Calculated properties

Within r²SCAN, CuAgAl (111) in P4/nmm is found to have a surface energy σ of 1.1 J m-2.

Within r²SCAN, SrLaMgHfO5F (10-1) in P21 is found to have a surface energy σ of 1.2 J m-2.

Within r²SCAN, the (20-25) surface of Pb4PtIr3O14 in R-3m is found to have a surface energy σ of 1.2 J m-2.

LiCuAl (0001) in P3m1 was studied in GGA-PBEsol, where its surface energy σ equals 0.9 J m-2.

The (111) surface of Hf3Ni3Sb4 in I-43d (no spin) was studied in r²SCAN (remark: may be polar), where its surface energy σ equals 1.5 J m-2.

Within r²SCAN, Ni20GaSn2B6 (100) in Fm-3m (non-spin-polarized) is found to have a surface energy σ of 2.2 J m-2.

CdZn2Sn3N6 (120) in Pc was studied in r2SCAN+rVV10 (remark: may be polar), where its surface energy σ equals 1.7 J m-2.

Within r2SCAN+rVV10, the (101) surface of LiMg2InTe4 in I-42m is found to have a surface energy σ of 0.5 J m-2.

Within r²SCAN, La7Al8ThO24 (11-20) in R32 is found to have a surface energy σ of 1.6 J m-2.

Within r²SCAN, Ta36InSi17C18 (10-10) in P-6m2 is found to have a surface energy σ of 2.0 J m-2.

Ca3SbBO3 (10-12) in P63/mmc was studied in r²SCAN, where its surface energy σ equals 1.0 J m-2.

Ca3Lu4O9 (203) in C2/m was studied in r²SCAN, where its surface energy σ equals 1.3 J m-2.

ZnInGeAs3 (20-1) in Cm was studied in r2SCAN+rVV10, where its surface energy σ equals 0.8 J m-2.

Within r²SCAN, TiVCo2SnBi (100) in P-4m2 (non-spin-polarized) (remark: may be polar) is found to have a surface energy σ of 1.9 J m-2.

Within r2SCAN+rVV10, Zn2AsBr (110) in Pna21 is found to have a surface energy σ of 0.5 J m-2.

Within r²SCAN, TiTcGe (10-11) in P-62m is found to have a surface energy σ of 2.3 J m-2.